Relaxed structures from a DFT study of an O vacancy near the interface of amorphous SiO2 on β-Ga2O3(-201)

They can include metastable forms and reference structures, such as a clean host or a free molecule. Learned potentials proposed many of the starting structures, and made any amorphous part.

A reaction's end (Ga60HO155Si33, charge +1), relaxed in r2SCAN:
249
Lattice="10.5862 0 0 0.3246 10.5813 0 0 0 27.0751" pbc="T T T"
Ga 4.097 6.831 0.297
Ga 7.995 0.59 0.37
Ga 10.26 2.888 0.637
Ga 1.759 4.758 0.687
O 9.781 1.105 0.845
O 3.511 5.161 0.848
O 5.819 7.165 0.905
O 8.048 9.39 0.89
O 1.419 3.028 1.134
O 8.974 6.539 1.053
O 2.072 0.332 1.226
Ga 6.375 8.832 1.311
O 10.765 8.886 1.263
O 6.943 1.629 1.422
O 3.033 7.992 1.386
O 4.114 2.373 1.483
O 6.293 4.469 1.469
O 5.134 10.103 1.527
O 9.071 3.85 1.588
O 0.835 5.963 1.702
Ga 4.554 4.083 2.218
Ga 0.147 0.073 2.278
Ga 5.314 1.204 2.341
Ga 7.439 3.228 2.31
Ga 6.579 6.1 2.334
Ga 9.034 8.446 2.26
Ga 2.471 2.086 2.409
Ga 1.477 7.539 2.426
Ga 3.52 9.601 2.413
Ga 9.692 5.451 2.536
O 7.198 7.99 2.976
O 0.785 1.512 3.328
O 1.701 9.305 3.331
O 9.521 10.04 3.266
O 2.98 3.667 3.413
O 5.077 5.668 3.4
O 10.036 7.275 3.417
O 3.483 0.734 3.465
O 5.78 2.862 3.465
O 7.952 5.306 3.458
O 6.353 0.094 3.653
O 8.519 2.272 3.678
O 4.524 8.534 3.687
O 10.704 4.378 3.759
O 2.306 6.533 3.804
Ga 8.028 0.589 4.168
Ga 10.222 2.672 4.201
Ga 1.839 4.808 4.231
Ga 4.036 6.864 4.259
Ga 6.189 9.031 4.253
Ga 1.524 9.406 5.217
Ga 3.397 0.919 5.303
Ga 5.586 3.052 5.267
Ga 7.767 5.197 5.293
Ga 9.928 7.297 5.277
O 5.075 1.388 5.897
O 7.265 3.537 5.897
O 9.443 5.639 5.924
O 1.011 7.759 5.871
O 3.193 9.826 5.859
O 0.036 0.021 6.014
O 6.577 6.382 6.042
O 8.713 8.48 6.001
O 7.871 0.688 6.058
O 2.241 2.124 6.088
O 10.073 2.8 6.085
O 4.434 4.226 6.095
O 1.677 4.896 6.104
O 3.842 7.008 6.111
O 6.001 9.136 6.085
Ga 9.372 10.021 7.024
Ga 6.082 0.326 7.122
Ga 0.678 1.544 7.079
Ga 8.288 2.434 7.082
Ga 2.882 3.647 7.112
Ga 10.497 4.519 7.104
Ga 5.045 5.76 7.095
Ga 2.08 6.643 7.072
Ga 7.189 7.896 7.094
Ga 4.218 8.777 7.103
O 9.479 1.201 8.097
O 3.277 5.394 8.129
O 0.541 6.046 8.13
O 5.433 7.518 8.097
O 2.675 8.175 8.12
O 7.59 9.63 8.091
O 4.837 10.321 8.125
O 6.769 1.839 8.184
O 1.083 3.299 8.165
O 8.934 3.925 8.212
O 10.383 8.94 8.244
O 1.676 0.481 8.325
O 8.216 6.805 8.345
O 3.895 2.599 8.392
O 6.064 4.709 8.372
Ga 9.94 7.252 8.773
Ga 1.49 9.379 8.817
Ga 7.75 5.124 8.927
Ga 3.358 0.924 8.952
Ga 5.585 3.022 8.956
Ga 9.304 1.337 9.94
Ga 5.231 7.635 9.931
Ga 0.904 3.416 10.031
Ga 3.111 5.49 9.969
Ga 7.402 9.76 9.95
O 9.112 10.238 10.401
O 6.93 8.042 10.486
O 0.371 1.767 10.598
O 2.585 3.862 10.633
O 4.786 5.962 10.56
O 9.841 7.289 10.641
O 1.987 6.739 10.727
O 4.155 8.864 10.7
O 1.278 9.425 10.662
O 5.918 0.312 10.765
O 3.117 1.119 10.778
O 5.604 3.168 10.825
O 10.286 4.558 10.947
O 7.577 5.226 10.85
O 8.263 2.258 11.312
Ga 8.123 7.045 11.495
Ga 10.198 9.201 11.6
Ga 0.484 6.15 11.681
Ga 2.591 8.366 11.667
Ga 5.717 4.828 11.773
Ga 1.459 0.695 11.905
Ga 4.632 10.431 11.9
Ga 6.417 1.706 11.953
Ga 3.524 2.746 11.991
Ga 8.725 4.095 12.033
O 8.621 8.64 12.419
O 10.365 0.156 12.649
O 2.92 9.967 12.669
O 4.751 1.542 12.771
O 4.181 4.353 12.832
O 0.662 7.868 12.812
O 1.916 2.276 12.944
O 8.914 6.013 12.947
O 6.112 6.431 12.896
Ga 9.075 1.346 13.025
O 1.363 5.117 13.011
O 3.422 7.255 13.002
O 6.987 3.803 13.195
O 5.712 9.365 13.157
O 7.442 0.627 13.355
O 9.657 3.062 13.384
Ga 3.05 5.581 13.564
H 6.402 6.012 13.721
Ga 4.982 7.832 13.68
Ga 7.496 9.31 13.712
Ga 0.817 3.492 13.76
Si 8.407 6.769 14.401
Si 0.58 7.944 14.451
Si 7.014 3.95 14.857
O 0.932 9.436 14.922
O 7.727 5.427 15.143
O 1.625 6.875 15.056
O 9.766 7.363 15.067
O 4.932 7.312 15.388
O 7.706 2.635 15.509
O 5.519 4.04 15.504
O 0.757 4.193 15.455
O 9.315 0.483 15.561
O 3.156 5.204 15.609
Si 1.503 5.515 15.948
Si 0.531 10.497 16.074
O 1.196 1.19 16.285
Si 8.153 1.332 16.367
O 3.248 2.852 16.413
Si 4.19 4.153 16.403
Si 4.923 8.108 16.762
O 3.971 9.443 16.798
O 6.906 0.416 16.859
O 6.463 8.545 17.096
Si 2.147 2.059 17.301
O 0.976 5.945 17.381
O 0.516 9.605 17.409
O 8.954 1.775 17.685
O 4.478 4.65 17.917
O 4.302 7.217 17.974
Si 6.814 9.858 17.978
O 3.08 1.119 18.202
O 8.096 4.177 18.159
O 1.313 2.991 18.332
Si 3.857 10.171 18.264
O 9.167 6.454 18.691
Si 4.891 5.971 18.809
O 6.495 6.173 18.789
Si 0.201 6.306 18.764
O 5.415 10.169 18.793
Si 8.462 2.764 18.852
Si 1.026 9.256 18.912
O 8.056 9.586 18.984
Si 7.917 5.499 19.087
O 2.621 9.49 19.086
O 0.782 7.706 19.266
O 7.093 2.208 19.527
Si 0.636 3.485 19.737
O 9.722 2.881 19.849
O 0.567 5.101 19.758
O 10.6 10.148 19.824
O 4.311 5.958 20.314
Si 9.05 9.842 20.255
O 7.91 5.003 20.622
Si 6.957 1.579 21.032
O 8.135 0.49 21.096
O 1.417 3.069 21.061
O 5.508 0.902 21.261
O 9.135 8.59 21.28
O 3.329 10.311 21.714
Si 4.396 5.628 21.925
Si 7.306 4.383 22.002
O 7.332 2.766 22.055
O 5.742 4.76 22.132
Si 4.159 0.838 22.16
O 3.567 2.322 22.18
Si 2.356 3.358 22.343
O 3.039 4.822 22.317
O 0.901 8.816 22.528
Si 9.839 8.684 22.749
Si 2.179 9.807 22.812
O 4.517 6.908 22.913
O 8.275 4.947 23.152
O 1.203 0.614 23.291
O 9.292 10.034 23.48
O 9.321 7.375 23.553
O 4.585 0.519 23.685
O 1.489 3.12 23.72
O 3.077 9.217 24.016
Si 8.274 6.248 24.114
O 6.733 6.657 24.239
Si 0.935 1.744 24.392
Si 5.222 7.195 24.382
Si 4.417 9.912 24.647
O 9.941 1.62 24.745
O 5.53 8.771 24.678
Si 9.011 0.258 24.883
O 8.723 5.823 25.591
O 4.28 6.669 25.572
O 7.689 0.733 25.653
O 1.676 1.441 25.818
O 9.935 9.699 25.894
O 4.089 10.494 26.124
O 0.249 7.226 26.311
O 1.813 9.38 26.33
Si 2.264 0.178 26.666
O 10.704 4.628 26.71
Si 0.38 8.782 26.684
Si 9.79 6.043 26.758

A reaction's end (Ga60HO155Si33, charge +1), relaxed in r2SCAN:
249
Lattice="10.5862 0 0 0.3246 10.5813 0 0 0 27.0751" pbc="T T T"
Ga 4.114 6.815 0.303
Ga 8.013 0.576 0.376
Ga 10.28 2.876 0.644
Ga 1.778 4.745 0.69
O 9.798 1.095 0.849
O 3.531 5.146 0.855
O 5.838 7.152 0.903
O 8.068 9.375 0.892
O 1.44 3.014 1.133
O 8.99 6.53 1.068
O 2.084 0.312 1.223
Ga 6.394 8.819 1.306
O 10.789 8.864 1.269
O 6.961 1.621 1.419
O 3.05 7.977 1.387
O 4.131 2.364 1.482
O 6.313 4.461 1.469
O 5.152 10.09 1.521
O 9.092 3.844 1.59
O 0.853 5.952 1.7
Ga 4.576 4.071 2.221
Ga 0.169 0.059 2.279
Ga 5.332 1.192 2.336
Ga 7.46 3.219 2.309
Ga 6.6 6.09 2.336
Ga 9.055 8.427 2.259
Ga 2.49 2.076 2.41
Ga 1.495 7.526 2.431
Ga 3.539 9.587 2.41
Ga 9.714 5.439 2.547
O 7.218 7.974 2.973
O 0.805 1.5 3.326
O 1.722 9.291 3.331
O 9.541 10.025 3.259
O 3.002 3.654 3.421
O 5.1 5.657 3.406
O 10.064 7.263 3.42
O 3.5 0.719 3.454
O 5.798 2.855 3.46
O 7.974 5.296 3.461
O 6.374 0.082 3.641
O 8.542 2.261 3.671
O 4.544 8.52 3.682
O 0.145 4.366 3.764
O 2.329 6.519 3.806
Ga 8.05 0.577 4.156
Ga 10.243 2.66 4.203
Ga 1.864 4.798 4.243
Ga 6.209 9.02 4.241
Ga 4.057 6.854 4.266
Ga 1.549 9.392 5.217
Ga 3.409 0.912 5.291
Ga 5.601 3.051 5.262
Ga 7.791 5.186 5.296
Ga 9.959 7.287 5.279
O 3.217 9.815 5.849
O 5.089 1.381 5.87
O 7.281 3.528 5.89
O 9.468 5.633 5.922
O 1.039 7.748 5.878
O 0.058 0.008 6.004
O 7.899 0.673 6.04
O 6.6 6.367 6.048
O 8.745 8.467 5.997
O 2.251 2.117 6.069
O 10.092 2.794 6.083
O 4.452 4.225 6.106
O 1.702 4.904 6.12
O 3.865 7.002 6.119
O 6.029 9.119 6.071
Ga 9.404 10.012 7.02
Ga 6.108 0.312 7.077
Ga 0.694 1.53 7.071
Ga 8.316 2.426 7.073
Ga 2.891 3.642 7.104
Ga 10.509 4.525 7.116
Ga 5.063 5.758 7.104
Ga 2.095 6.645 7.101
Ga 7.221 7.883 7.08
Ga 4.235 8.766 7.098
O 9.507 1.191 8.091
O 6.777 1.827 8.127
O 1.115 3.292 8.143
O 5.464 7.51 8.102
O 2.691 8.177 8.125
O 7.628 9.621 8.057
O 4.866 10.309 8.09
O 8.945 3.941 8.186
O 3.31 5.412 8.171
O 0.55 6.056 8.155
O 1.697 0.464 8.315
O 10.401 8.937 8.268
O 3.904 2.584 8.354
O 6.074 4.709 8.392
O 8.226 6.806 8.361
Ga 9.943 7.256 8.818
Ga 3.385 0.907 8.915
Ga 5.598 2.999 8.897
Ga 7.766 5.122 8.938
Ga 1.511 9.371 8.852
Ga 9.339 1.368 9.943
Ga 5.279 7.64 9.929
Ga 7.438 9.788 9.892
Ga 0.984 3.4 10.001
Ga 3.174 5.522 10.02
O 9.119 10.269 10.436
O 6.95 8.107 10.513
O 5.911 0.346 10.62
O 0.43 1.758 10.58
O 2.655 3.867 10.611
O 4.141 8.854 10.629
O 3.168 1.111 10.746
O 4.867 5.99 10.659
O 9.803 7.317 10.691
O 1.3 9.414 10.695
O 5.526 3.127 10.772
O 2.04 6.744 10.824
O 8.19 2.479 10.924
O 10.382 4.562 10.865
O 7.563 5.273 10.875
Ga 8.073 7.094 11.575
Ga 10.212 9.233 11.62
Ga 5.812 4.724 11.737
Ga 0.472 6.15 11.721
Ga 2.663 8.353 11.742
Ga 6.548 1.717 11.76
Ga 4.662 10.378 11.755
Ga 1.475 0.698 11.894
Ga 3.589 2.749 11.926
Ga 8.837 4 11.882
O 8.645 8.687 12.555
O 10.392 0.172 12.677
O 4.83 1.518 12.709
O 2.948 9.987 12.653
O 4.267 4.369 12.808
O 0.591 7.859 12.826
H 7.954 9.349 12.751
O 1.995 2.28 12.91
O 9.164 5.764 12.857
O 1.466 5.13 13.009
O 3.708 7.267 13.028
O 6.938 3.834 13.139
O 5.709 9.507 13.12
O 7.421 0.861 13.166
O 9.704 2.98 13.28
O 6.939 6.828 13.299
Ga 9.135 1.218 13.441
Ga 3.157 5.625 13.533
Ga 0.855 3.492 13.68
Ga 5.333 7.876 13.727
Si 8.301 6.335 14.153
Ga 5.331 0.527 14.448
Si 0.246 7.91 14.431
Si 6.898 3.894 14.798
O 9.305 7.421 14.841
O 0.669 9.376 14.946
O 1.242 6.848 15.101
O 7.826 5.189 15.184
O 0.703 4.11 15.402
O 5.415 4.08 15.447
O 5.027 7.304 15.406
O 9.274 0.623 15.465
O 7.537 2.565 15.486
O 3.062 5.299 15.571
Si 1.376 5.463 15.908
Si 0.455 10.508 16.063
O 1.179 1.152 16.241
Si 8.092 1.363 16.402
O 3.138 2.935 16.355
Si 4.098 4.223 16.363
Si 4.939 8.093 16.778
O 3.95 9.403 16.791
O 6.976 0.392 17.018
O 6.467 8.538 17.148
Si 2.114 2.061 17.256
O 0.911 5.79 17.392
O 0.361 9.689 17.432
O 8.995 1.84 17.636
O 4.422 4.669 17.884
O 4.291 7.219 17.992
O 3.122 1.139 18.091
Si 6.794 9.821 18.07
O 8.067 4.155 18.201
Si 3.828 10.176 18.229
O 1.28 2.938 18.333
O 9.149 6.43 18.726
Si 4.862 5.958 18.813
O 6.468 6.141 18.807
Si 10.768 6.261 18.761
O 5.363 10.146 18.819
Si 8.478 2.745 18.867
Si 0.959 9.266 18.892
O 2.542 9.564 19.032
Si 7.893 5.481 19.119
O 7.992 9.504 19.109
O 0.784 7.689 19.16
O 7.138 2.12 19.534
Si 0.639 3.464 19.746
O 0.566 5.083 19.787
O 9.727 2.858 19.873
O 10.554 10.096 19.875
O 4.29 5.923 20.322
Si 9.018 9.78 20.34
O 7.897 4.995 20.655
Si 6.964 1.537 21.054
O 1.438 3.04 21.055
O 8.122 0.434 21.184
O 5.502 0.879 21.252
O 9.137 8.516 21.34
O 3.332 10.276 21.715
Si 4.389 5.603 21.936
Si 7.296 4.357 22.026
O 7.322 2.741 22.059
O 5.731 4.731 22.149
Si 4.16 0.806 22.159
O 3.57 2.291 22.192
Si 2.36 3.329 22.349
O 3.036 4.796 22.335
O 0.919 8.764 22.554
Si 9.861 8.621 22.798
Si 2.188 9.77 22.822
O 4.521 6.887 22.919
O 8.269 4.9 23.184
O 1.205 0.577 23.292
O 9.311 9.974 23.514
O 9.352 7.312 23.604
O 4.602 0.487 23.679
O 1.484 3.087 23.717
O 3.094 9.19 24.023
Si 8.277 6.201 24.146
O 6.741 6.632 24.244
Si 0.934 1.711 24.389
Si 5.23 7.171 24.388
O 9.94 1.593 24.735
O 5.545 8.746 24.688
Si 4.433 9.889 24.652
Si 9.019 0.23 24.896
O 8.71 5.778 25.628
O 4.287 6.645 25.576
O 7.695 0.706 25.658
O 1.674 1.41 25.815
O 9.955 9.695 25.924
O 4.1 10.481 26.122
O 0.245 7.207 26.308
O 1.833 9.348 26.33
Si 2.273 0.153 26.664
O 10.722 4.613 26.714
Si 0.397 8.758 26.692
Si 9.798 6.021 26.772

A reaction's end (Ga60HO155Si33, charge +1), relaxed in r2SCAN:
249
Lattice="10.5862 0 0 0.3246 10.5813 0 0 0 27.0751" pbc="T T T"
Ga 4.094 6.848 0.294
Ga 7.995 0.613 0.366
Ga 10.261 2.908 0.637
Ga 1.756 4.779 0.69
O 9.78 1.127 0.848
O 3.508 5.183 0.857
O 5.816 7.19 0.903
O 8.048 9.415 0.896
O 1.42 3.046 1.132
O 8.966 6.555 1.06
O 2.071 0.341 1.225
Ga 6.374 8.855 1.304
O 10.764 8.899 1.273
O 6.945 1.654 1.42
O 3.034 8.01 1.39
O 4.112 2.399 1.483
O 6.29 4.497 1.467
O 5.136 10.127 1.531
O 9.072 3.874 1.587
O 0.835 5.984 1.709
Ga 4.551 4.109 2.218
Ga 0.148 0.096 2.279
Ga 5.315 1.231 2.336
Ga 7.439 3.256 2.304
Ga 6.577 6.127 2.333
Ga 9.031 8.472 2.268
Ga 2.47 2.111 2.408
Ga 1.476 7.562 2.429
Ga 3.519 9.623 2.409
Ga 9.69 5.475 2.539
O 7.193 8.017 2.977
O 0.785 1.535 3.329
O 1.704 9.329 3.336
O 9.52 10.069 3.269
O 2.977 3.691 3.418
O 5.076 5.696 3.403
O 10.037 7.301 3.421
O 3.48 0.759 3.462
O 5.778 2.893 3.461
O 7.949 5.331 3.458
O 6.349 0.128 3.657
O 8.518 2.305 3.675
O 4.518 8.563 3.693
O 10.703 4.403 3.762
O 2.305 6.561 3.813
Ga 8.025 0.624 4.16
Ga 10.222 2.698 4.202
Ga 1.837 4.837 4.236
Ga 6.185 9.062 4.247
Ga 4.036 6.891 4.267
Ga 1.543 9.434 5.22
Ga 3.395 0.959 5.294
Ga 5.577 3.104 5.258
Ga 7.764 5.227 5.292
Ga 9.934 7.328 5.28
O 5.069 1.438 5.892
O 7.258 3.568 5.899
O 9.441 5.672 5.92
O 1.013 7.798 5.883
O 3.204 9.87 5.878
O 0.05 0.051 6.011
O 6.571 6.422 6.029
O 8.719 8.52 5.988
O 7.876 0.732 6.053
O 2.243 2.162 6.081
O 10.074 2.825 6.085
O 4.425 4.276 6.087
O 1.665 4.939 6.11
O 3.841 7.055 6.119
O 6.006 9.182 6.082
Ga 9.395 10.05 7.003
Ga 6.086 0.378 7.088
Ga 0.686 1.577 7.072
Ga 8.29 2.47 7.082
Ga 2.878 3.691 7.105
Ga 10.492 4.564 7.11
Ga 5.037 5.81 7.097
Ga 2.07 6.689 7.092
Ga 7.194 7.924 7.073
Ga 4.227 8.819 7.119
O 7.612 9.69 8.045
O 9.482 1.221 8.095
O 3.266 5.436 8.126
O 0.522 6.1 8.149
O 5.446 7.576 8.104
O 2.68 8.222 8.136
O 6.762 1.864 8.212
O 1.091 3.328 8.151
O 8.933 3.962 8.188
O 4.879 10.366 8.16
O 1.677 0.51 8.33
O 6.074 4.754 8.339
O 8.221 6.853 8.328
O 10.376 8.979 8.273
O 3.897 2.637 8.379
Ga 9.924 7.297 8.846
Ga 3.358 0.963 8.946
Ga 5.58 3.09 8.945
Ga 7.759 5.171 8.91
Ga 1.487 9.41 8.855
Ga 9.334 1.352 9.929
Ga 5.254 7.716 9.95
Ga 7.444 9.819 9.853
Ga 0.95 3.44 10.01
Ga 3.112 5.557 9.971
O 4.797 6.024 10.501
O 6.971 8.141 10.462
O 9.121 10.262 10.468
O 0.403 1.791 10.589
O 2.622 3.903 10.608
O 1.99 6.801 10.735
O 9.775 7.353 10.721
O 4.18 8.953 10.727
O 1.273 9.448 10.7
O 3.159 1.146 10.776
O 5.589 3.272 10.816
O 7.624 5.236 10.803
O 10.355 4.617 10.863
O 6.159 0.212 11.112
O 8.326 2.356 11.219
Ga 7.966 7.051 11.649
Ga 0.483 6.19 11.684
Ga 2.635 8.396 11.705
Ga 10.179 9.161 11.665
Ga 5.723 4.984 11.812
Ga 1.437 0.719 11.891
Ga 8.81 4.149 11.91
Ga 3.51 2.848 12.001
Ga 4.549 10.506 11.993
Ga 6.41 2.035 12.056
O 8.561 8.65 12.615
O 10.346 0.174 12.663
O 6.365 6.546 12.674
Ga 7.267 9.893 12.745
O 2.864 10.018 12.703
O 4.725 1.626 12.772
O 4.188 4.459 12.841
O 0.652 7.86 12.835
Ga 9.146 1.466 12.935
O 1.912 2.315 12.915
O 9.005 5.902 12.925
O 1.41 5.152 12.986
O 3.558 7.301 12.981
O 6.926 3.693 13.171
O 7.461 0.945 13.326
O 9.69 3.154 13.329
O 5.62 9.426 13.278
Ga 3.06 5.691 13.628
Ga 5.244 7.684 13.617
Ga 0.848 3.55 13.749
Si 8.517 6.379 14.461
Si 0.573 7.862 14.476
H 7.493 7.404 14.601
Si 6.993 3.777 14.847
O 1.706 6.83 15.027
O 0.895 9.35 14.951
O 9.819 7.152 15.068
O 7.957 5.044 15.193
O 4.982 7.223 15.333
O 7.621 2.442 15.503
O 5.518 3.963 15.513
O 0.768 4.196 15.454
O 9.278 0.358 15.605
O 3.18 5.157 15.67
Si 1.542 5.49 15.975
Si 0.496 10.41 16.104
O 1.17 1.103 16.296
Si 8.11 1.191 16.394
O 3.233 2.773 16.397
Si 4.195 4.062 16.422
Si 4.935 7.996 16.72
O 3.976 9.328 16.791
O 6.866 0.3 16.914
O 6.465 8.419 17.113
Si 2.149 1.961 17.293
O 0.986 5.962 17.379
O 0.508 9.51 17.435
O 8.918 1.685 17.694
O 4.493 4.521 17.948
O 4.293 7.08 17.908
Si 6.795 9.726 18.009
O 3.093 1.01 18.17
O 8.112 4.111 18.163
O 1.329 2.899 18.331
Si 3.853 10.055 18.255
O 9.159 6.398 18.685
Si 4.889 5.876 18.797
O 6.49 6.089 18.799
Si 0.192 6.255 18.771
O 5.393 10.028 18.823
Si 8.455 2.692 18.851
Si 1.016 9.18 18.94
O 8.041 9.479 19.017
Si 7.921 5.43 19.089
O 2.614 9.399 19.093
O 0.762 7.639 19.326
O 7.079 2.171 19.542
Si 0.633 3.405 19.722
O 0.559 5.02 19.723
O 9.725 2.795 19.84
O 10.591 10.086 19.841
O 4.302 5.915 20.302
Si 9.039 9.78 20.27
O 7.931 4.944 20.629
Si 6.951 1.534 21.04
O 8.127 0.442 21.095
O 1.413 3.02 21.058
O 5.503 0.852 21.265
O 9.124 8.542 21.311
O 3.317 10.273 21.721
Si 4.396 5.592 21.912
Si 7.308 4.338 22.006
O 7.324 2.719 22.07
O 5.746 4.729 22.121
Si 4.151 0.8 22.157
O 3.568 2.288 22.169
Si 2.357 3.323 22.331
O 3.039 4.787 22.306
O 0.891 8.783 22.553
Si 9.83 8.652 22.774
Si 2.17 9.773 22.823
O 4.51 6.872 22.906
O 8.266 4.912 23.164
O 1.198 0.583 23.302
O 9.284 10.009 23.496
O 9.31 7.346 23.584
O 4.57 0.496 23.689
O 1.492 3.095 23.711
O 3.07 9.185 24.027
Si 8.258 6.214 24.125
O 6.718 6.622 24.243
Si 0.934 1.726 24.387
Si 5.21 7.17 24.374
Si 4.411 9.886 24.649
O 9.938 1.614 24.737
O 5.527 8.747 24.669
Si 9.003 0.258 24.882
O 7.682 0.745 25.65
O 8.701 5.798 25.608
O 4.264 6.661 25.571
O 1.675 1.433 25.817
O 9.924 9.718 25.916
O 4.085 10.47 26.128
O 0.224 7.237 26.311
O 1.804 9.377 26.335
Si 2.261 0.172 26.665
O 10.704 4.645 26.715
Si 0.368 8.789 26.692
Si 9.774 6.05 26.762
